| crystal | symmetry | case | method | result |
|---|---|---|---|---|
| CoO₆Zn₅ | #156 | biaxially strained by +2% in the (0001) plane | rigid-ion Morse (force field) | energy relative to the unstrained cell 4.659 meV/atom; mean in-plane stress, positive in tension 2.993 GPa |
| AgAl₆Cu | #123 | +1.6% biaxial (001) strain at constant perpendicular cell length | EAM (force field) | energy relative to the unstrained cell 5.436 meV/atom; mean in-plane stress, positive in tension 3.209 GPa |
| ordered In₀.₅Al₀.₅As₀.₅P₀.₅ | #25 | ε_[100] = -1%, uniaxial | DFT (PBE) | energy relative to the unstrained cell 0.745 meV/atom; uniaxial stress, positive in tension -0.959 GPa |
| PbS₂Sn | #166 | biaxially strained by +1.5% in the (112̄0) plane | DFT-LDA | energy relative to the unstrained cell 3.968 meV/atom; mean in-plane stress, positive in tension 1.747 GPa |
| HfZr2TiO8 | Cmm2 | +2.4% biaxial strain in the (001) plane | PET-MAD-S 1.6+D3(BJ) (machine-learned potential) | energy relative to the unstrained cell 14.97 meV/atom; mean in-plane stress, positive in tension 7.989 GPa |
| ordered Cs₀.₅K₀.₅Br | #164 | biaxially strained by +0.75% in the (0001) plane | PET-OMat-S (machine-learned potential) | energy relative to the unstrained cell 0.320 meV/atom; mean in-plane stress, positive in tension 0.153 GPa |
| 4H-CSi | #186 | ε = +2% along [112̄0], all other strain components zero | DFT (PBEsol) | energy relative to the unstrained cell 5.666 meV/atom; uniaxial stress, positive in tension 9.395 GPa |
| Al₇As₂P₃Sb₂ | #160 | biaxially strained by -1.5% in the (0001) plane | GFN1-xTB (tight binding) | energy relative to the unstrained cell 4.425 meV/atom; mean in-plane stress, positive in tension -2.167 GPa |
| O₃Te | #167 | +3.38% [0001]/[112̄0] shear strain | DFT (PBE) | energy relative to the unstrained cell 5.886 meV/atom; shear stress 4.396 GPa |
| O₅Y₂Zr | #15 | biaxially strained by +2.25% in the (001) plane | MACE-MPA-0+D3(BJ) (machine-learned potential) | energy relative to the unstrained cell 10.16 meV/atom; mean in-plane stress, positive in tension 4.944 GPa |
| O₆RuSnSr₂ | #12 | ε_[100] = -0.5%, uniaxial | SevenNet-l3i5 (machine-learned potential) | energy relative to the unstrained cell 0.157 meV/atom; uniaxial stress, positive in tension -0.764 GPa |
| ordered K₀.₅Na₀.₅Cl | #164 | biaxially strained by +0.75% in the (0001) plane | PET-OMat-S (machine-learned potential) | energy relative to the unstrained cell 0.392 meV/atom; mean in-plane stress, positive in tension 0.298 GPa |
| CoCu | R-3m | +0.75% uniaxial strain along [11-20] | MEAM (force field) | energy relative to the unstrained cell 0.396 meV/atom; uniaxial stress, positive in tension 1.441 GPa |
| CNTaV | #156 | biaxially strained by +4.5% in the (101̄0) plane | PET-OMat-S (machine-learned potential) | energy relative to the unstrained cell 81.62 meV/atom; mean in-plane stress, positive in tension 26.83 GPa |
| FeCoPdNi | Pmmm | +3% uniaxial strain along [010], other dimensions held | EAM (force field) | energy relative to the unstrained cell 6.298 meV/atom; uniaxial stress, positive in tension 5.399 GPa |
| ordered Hf₀.₅Zr₀.₂₅Ti₀.₂₅S₂ | #10 | +1.12% [010]/[001] shear strain | DFT-LDA | energy relative to the unstrained cell 0.135 meV/atom; shear stress 0.198 GPa |